Calculated properties

cubic TaFeOsGa in F-43m was studied in r²SCAN shifted to the HSE06 gap, where its direct absorption coefficient at 589 nm equals 9.8 per μm and its ideal solar conversion efficiency of a 0.5 micron thick PV cell without phonon-assisted absorption equals 15.7 %.